DFT results

Crystal	Space group	System	Theory	Remark	Result
[Au(C3H3O4)(OH)(H2O)2]⁺ in aqueous solution	-	square planar, singlet, ligand bound by 1 carboxyl O, protonated at carboxyl O; ligand, in any protonation state: malonate	ωB97M-V/SMD//B3LYP-D4 with 12 explicit outer waters	-	summed IAO partial charge of the outer waters 0.47 e
the gas-phase abstraction TiI4 + CH3 → TiI3 + CH3I	-	-	ωB97M-V//ωB97X-D3(BJ)	-	transmission coefficient κ (Eckart tunneling, highest TS, 100 °C) 1.2; transmission coefficient κ (Eckart tunneling, highest TS, 200 °C) 1.1; transmission coefficient κ (Eckart tunneling, highest TS, 300 °C) 1.1; transmission coefficient κ (Eckart tunneling, highest TS, 400 °C) 1
bare α-Al2O3 (0001) substrate	-	surface Al atom (bonded to 3 O, and to Cl of the adsorbate; 0.7 Å above the adsorbate-free surface's top heavy atom) beside intact adsorbed MoOCl4, adsorbed at an areal density of 0.73/nm²	r2SCAN on r2SCAN+rVV10 geometries	partly dissociated, with a bond stretched by over 18%; a bond of the surface opens	Al Bader charge (ground state) 2.47 e; Bader charge of Al with the core hole (hole charge included) 2.88 e
the gas-phase dissociative ionization e⁻ + CoCl2(C2H4) → CoCl2 + C2H4⁺ + 2 e⁻	-	-	B2GP-PLYP-D3(BJ)//ωB97X-D3(BJ)	not checked against measurements	reaction threshold energy from thermochemistry at 0 K 10.81 eV
YAG (Y3Al5O12)	Ia-3d	Ni on Al's site, on the 16a site with 6 O neighbours at a mean 1.92 Å	DD-RSH-CAM	-	Ni–O nearest-neighbour bond length for charge +1 1.91 angstrom; magnitude of the Ni displacement from its lattice site for defect charge +1 0.00 angstrom; Ni–O nearest-neighbour bond length for charge 0 1.97 angstrom; magnitude of the Ni displacement from its lattice site for defect charge 0 0.00 angstrom; Ni–O nearest-neighbour bond length for charge -1 2.07 angstrom; magnitude of the Ni displacement from its lattice site for defect charge -1 0.00 angstrom
SiCl2I* ⟶ SiClI* + Cl* at the Si-terminated (011) facet of PtSi (lattice constants b < a < c)	-	-	rev-vdW-DF2	-	length of the breaking Cl-Si bond in the transition state 2.63 angstrom; abs(ν_imag) at the TS, rigid slab 61 cm-1; net atomic Bader charges summed over the adsorbate in the transition state -0.28 e; E_ZPE(TS) − E_ZPE(IS) -0.02 eV
InP (indium phosphide)	-	substitutional Al on the In site (Al(In)), charge state 0, defect concentration 1×10²⁰ cm⁻³, T = 300 K, within the RTA	PBEsol (partly with r2SCAN force constants) + T-matrix and Boltzmann transport	the same calculation in r2SCAN missed its lab check	frequency at which the cumulative κ_L reaches 50% of its total 1.2 THz; MFP at the 50% point of the phonon thermal conductivity accumulation function 470 nm
NH2⁻ + ZrCl(NH2)2 fragmentation channel in DEA to gaseous ZrCl(NH2)3	-	-	ωB97M-V//ωB97X-D3(BJ)	not checked against measurements	reaction threshold energy from thermochemistry at 0 K 3.59 eV